First-principles data

According to B3LYP, C4H5NO4S (P-1) (+3% biaxial strain in the (001) plane) has a computed smallest direct gap of 5.377 eV.